C₄H₂₀I₈N₂O₄Sb₂ (space group P2₁/c) by r²SCAN+rVV10 → principal component of the electric field gradient at the nitrogen site -2.57 ×10²¹ V/m², electric field gradient asymmetry η at the nitrogen nucleus 0.90, absolute value of the nuclear quadrupole coupling constant of nitrogen 1.27 MHz, highest NQR transition frequency for N 1.24 MHz, principal component of the electric field gradient at the antimony site -5.30 ×10²¹ V/m², electric field gradient asymmetry η at the antimony nucleus 0.41
Li₂Ga (space group Cmcm) by DFT (r2SCAN) → K0 35 GPa
Li₅ScPd₆ (space group Cmmm) by DFT (r2SCAN) → unscreened plasma energy of the conduction electrons 5.82 eV, smallest principal value of unscreened ħω_p 5.15 eV, lowest plasmon frequency 8.57 eV, localised surface plasmon Q factor (−ε1/ε2) for 633 nm light 0.31, solar absorptivity of the opaque material 34 %, visible transmittance T_vis at a film thickness of 10 nm 25 %
Sc₂Pt₄AlSi₃ (space group P4̄m2) by DFT (r2SCAN) (remark: metallic, and in good metals electrons carry most of the heat) → Pugh ratio (K/G) 3.61, longitudinal elastic wave velocity (vl) 4.87 km/s, S-wave velocity VS 2.19 km/s, mean sound velocity vm 2.47 km/s, Debye temperature θD 290 K, glass limit of κ_lat 0.80 W/(m K)